DFT results

When HgCd3S4 (P3m1, #156) (-1% uniaxial strain along [11-20]) is calculated with PBEsol, the volume is 24.9 Å³ per atom.

We ran PBE on HfZrSr2O6 (P4/mmm, #123) and found that its computed band gap is 3.49 eV.

When 2H-GaAgO2 is calculated with PBE, the shear modulus (Hill average) is 45.76 GPa, the Young's modulus (Hill average) is 123.4 GPa, the elastic constant C11 is 216.8 GPa, the elastic constant C12 is 80.68 GPa and the elastic constant C13 is 68.10 GPa.

We ran LDA on rutile WO2 (P42/mnm, #136) (+1.2% biaxial strain in the (001) plane) and found that its energy relative to the unstrained cell is 6.899 meV/atom and its mean in-plane stress, positive in tension is 8.555 GPa.

We ran r2SCAN on Sn2Cu3Au3 (Amm2, #38) and found that its longest distance from Sn to its first shell of neighbours is 3.250 Å.

When SnTiSr2O6 (I4/m, #87) (-1.6% uniaxial strain along [100]) is calculated with rigid-ion Morse (force field) (remark: doubtful: this method may have relaxed the cell to another structure than the given one), the lowest optical phonon at the zone centre (negative if imaginary) is 42.57 cm⁻¹.

We ran r2SCAN on an atomically thin sheet of Re2S3Se (on the lattice of W2S3Se) (remark: doubtful: the cells may differ in a second way, such as a distortion that only some of them made, so their differences needn't come from the stated change) and found that its density of states within about 0.2 eV of the Fermi level is 0.392 states/eV per atom.

We ran PBEsol on In3Ni2 (P-3m1, #164) (+1% biaxial strain in the (11-20) plane) and found that its strain normal to the (11-20) plane is -0.887 %.

When Al4SbPS3 (P-6m2, #187) is calculated with PBE+D3(BJ), the volume is 20.4 Å³ per atom.

When Ti3VO8 (Cmmm) is calculated with TPSS, the largest spin moment on one atom is 0.877 μB.

When GaTaP (P-62m, #189) (+1% uniaxial strain along [0001]) is calculated with MACE-MPA-0 (machine-learned potential), the energy relative to the unstrained cell is 0.853 meV/atom and the uniaxial stress, positive in tension is 1.714 GPa.

When AlInS3 (R-3c, #167) is calculated with MACE-MPA-0 (machine-learned potential), the lowest optical phonon at the zone centre (negative if imaginary) is -79.86 cm⁻¹.

When Ni2CoRu (F-43m, #216) is calculated with PBE, the net magnetic moment is 1.06 μB per atom.

We ran CHGNet 0.3.0 (machine-learned potential) on Ni2GeSi (P21/m, #11) (-1.2% uniaxial strain along [100]) and found that its volume is 12.9 Å³ per atom.

When GaInSb2 (P3m1, #156) is calculated with PBE (remark: doubtful), the shear modulus (Hill average) is 22.59 GPa, the Young's modulus (Hill average) is 56.95 GPa, the elastic constant C11 is 71.55 GPa, the elastic constant C12 is 26.06 GPa, the elastic constant C13 is 18.68 GPa and the elastic constant C33 is 86.94 GPa.

We ran rev-vdW-DF2 on marcasite-type RuSb2 (Pnnm) and found that its lowest optical phonon at the zone centre (negative if imaginary) is 88.02 cm⁻¹.

We ran SevenNet-l3i5 (machine-learned potential) on Ge2SnTiO6 (Pmm2) and found that its volume is 14.2 Å³ per atom.

We ran PET-OMAD-S+D3(BJ) (machine-learned potential) on Al3B3N4As2 (P3m1, #156) and found that its volume is 12.1 Å³ per atom.

We ran PBE on hexagonal close-packed Ir and found that its density is 21.88 g/cm³, its mean distance to the nearest neighbour is 2.735 Å, its lattice constant a is 2.750 Å, its lattice constant c is 4.453 Å and its shortest distance from Ir to another atom is 2.735 Å. As measured, Ir (cubic, Fm-3m) has a density of 22.5 g/cm³.

We ran GLLB-SC on low quartz (SiO2) (+2% uniaxial strain along [0001]) and found that its mean electron effective mass is 0.55 electron masses. In experiments on SiO2 (amorphous), the electron mass is 0.5 m_e (film, tunnelling effective mass, thermally grown thin oxide, Fowler-Nordheim tunnelling).

We ran LDA (VWN) on K3Cl2Br (P-3m1, #164) (+2% biaxial strain in the (0001) plane, other dimensions held) and found that its hole mass (harmonic mean over directions) is 1.398 m_e.

When rutile TiO2 (-2.4% uniaxial strain along [001], other dimensions held) is calculated with PBE, the mean distance to the nearest neighbour is 1.939 Å, the shortest distance from Ti to its first shell of neighbours is 1.939 Å and the longest distance from Ti to its first shell of neighbours is 1.997 Å.

We ran r2SCAN+rVV10 on InGaNBi (P3m1, #156) (+3.38% shear strain between [11-20] and [1-100]) and found that its density of states within about 0.2 eV of the Fermi level is 0.186 states/eV per atom and its mean Fermi velocity is 10.26 10⁵ m/s.

We ran rSCAN on HfGe2Si3N8 (C2, #5) (remark: doubtful) and found that its hole mass (harmonic mean over directions) is 1.595 m_e.